First-principles data

Sr₃Sc₄O₉ (space group R3), substitutional Sn on the Sc site (Sn(Sc)) (site 2 of 4), on 1 of 8 sublattice sites | r2SCAN | substitution energy E_sub: 6.78 eV
anti-bixbyite trimagnesium dinitride, substitutional Ge on the N site (Ge(N)) (site 2 of 2), on 1 of 16 sublattice sites | LDA (remark: doubtful: it includes the strain energy of another functional's geometry) | substitution energy E_sub: 5.53 eV
HfW₃N₂ (space group P4mm), substitutional C on the N site (C(N)) (next to 4 Hf and 2 W), on 1 of 8 sublattice sites | HSE06 | substitution energy E_sub: 1.80 eV
Au2Ag3 (space group I4/mmm), Pt substituting for Ag (next to 4 Ag and 8 Au), 1 in 15 | HSE06 (remark: doubtful: it includes the strain energy of another functional's geometry) | substitution energy E_sub: 0.11 eV
Sc₃ZrGa₁₂ (space group P4/mmm), substitutional Cd on the Sc site (Cd(Sc)) (site 2 of 2), on 1 of 6 sublattice sites | PBEsol | substitution energy E_sub: 2.98 eV
cubic pyrochlore calcium pyroniobate, substitutional Te on the Ca site (Te(Ca)), on 1 of 8 sublattice sites | PBEsol | substitution energy E_sub: 6.71 eV
LaRhGa (space group P4/nmm), substitutional Pb on the Ga site (Pb(Ga)), on 1 of 8 sublattice sites | r2SCAN+rVV10+SOC | substitution energy E_sub: 0.60 eV
Rh5PtAl6 (space group C2/m), Zn substituting for Al (next to 6 Al, 1 Pt and 7 Rh), 1 in 18 | MACE-MPA-0 (machine-learned potential) | substitution energy E_sub: 0.81 eV
Cu₃GaAl₂Se₆ (space group C2), substitutional As on the Se site (As(Se)) (site 4 of 6), on 1 of 12 sublattice sites | r2SCAN+D3(BJ)-ATM | substitution energy E_sub: 1.38 eV
Ca₂AlTaO₆ (space group P2₁/c), substitutional F on the O site (F(O)) (site 1 of 3), on 1 of 24 sublattice sites | r2SCAN | substitution energy E_sub: 1.49 eV
TaB2 (space group P-3m1), Zn substituting for Ta, 1 in 18 | PBEsol | substitution energy E_sub: 2.87 eV
CsIO3 (space group Pmn21), S substituting for O (5-fold site), 1 in 18 | r2SCAN | substitution energy E_sub: 2.11 eV
CaNi₄O₈ (space group R3̄m), substitutional Si on the Ni site (Si(Ni)) (site 2 of 2), on 1 of 8 sublattice sites | PBEsol | substitution energy E_sub: -5.72 eV
Pt₅S₄Se₅Te (space group P3m1), substitutional In on the Pt site (In(Pt)) (site 3 of 5), on 1 of 15 sublattice sites | rVV10 | substitution energy E_sub: 0.09 eV
inverse perovskite Sm₃InN, substitutional O on the N site (O(N)), on 1 of 8 sublattice sites | SevenNet-0 (machine-learned potential) | substitution energy E_sub: -2.83 eV
Cd2Zn4SeTe5 (space group P1), Sb substituting for Zn (site 1 of 4), 1 in 8 | PET-MAD-S 1.6 (machine-learned potential) | substitution energy E_sub: 2.29 eV